DFT-LDA run on hexagonal MoWS2Te2 (P-6m2, No. 187), -1% uniaxial strain along [0001] finished: calculated energy gap = 0.00 eV
HSE06@PBE run on Sn2ZrS6, two-dimensional crystal, +1% biaxial strain in its plane finished: calculated energy gap = 1.86 eV
LAK run on BiMnSbTe4, two-dimensional crystal finished: calculated energy gap = 0.76 eV
revPBE+SOC run on ZrAl2Sn (Pmm2) finished: calculated energy gap = 0.00 eV
r²SCANh run on orthorhombic GaScO3 (Pnma, No. 62), +1.5% uniaxial strain along [001] finished: calculated energy gap = 5.56 eV
hybrid DFT (HSE06) run on tetragonal SnHf2SiO8 (I-4m2, No. 119) finished: calculated energy gap = 5.35 eV
DFT (PBEsol) run on TiNbCu2 (Pmm2) finished: calculated energy gap = 0.00 eV
RPBE run on MoS2 (molybdenum disulfide), two-dimensional crystal, +1% uniaxial strain along a shortest lattice vector finished: calculated energy gap = 1.46 eV